First-principles data

At the DFT (PBEsol) level, anatase-type ZrO<sub>2</sub> shows a density of 4.795 g/cm³, a mean distance to the nearest neighbour of 2.067 Å, a lattice constant a of 4.002 Å, a lattice constant c of 10.65 Å and a mean distance from the Zr site to its 6 nearest neighbours of 2.093 Å. Experimentally, ZrO2 (α, monoclinic, P21/c) has a density of 5.68 g/cm³ (293 K).
According to r2SCAN meta-GGA, SnK<sub>2</sub>I<sub>6</sub> (space group P2<sub>1</sub>/c, No. 14) has a density of 4.146 g/cm³, a mean distance to the nearest neighbour of 3.043 Å, a lattice constant a of 8.044 Å, a lattice constant b of 8.369 Å, a lattice constant c of 13.89 Å and a β of the conventional cell of 124.8 °.
According to r2SCAN meta-GGA, Bi<sub>2</sub>SnCaO<sub>8</sub> (space group Cmmm, No. 65) has a density of 7.140 g/cm³, a mean distance to the nearest neighbour of 2.099 Å, a lattice constant a of 6.805 Å, a lattice constant b of 7.135 Å, a lattice constant c of 6.751 Å and a mean distance from the Bi site to its 4 nearest neighbours of 2.101 Å.
At the DFT (PBEsol) level, CoFe<sub>3</sub>TaZr (space group R3m, No. 160) shows a density of 10.67 g/cm³, a mean distance to the nearest neighbour of 2.512 Å, a lattice constant a of 4.743 Å, a lattice constant c of 11.95 Å and a mean distance from the Ta site to its 16 nearest neighbours of 2.838 Å.